LaZn11 [I41/amd], (112) surface by DFT-r2SCAN -> surface formation energy 1.20 J/m²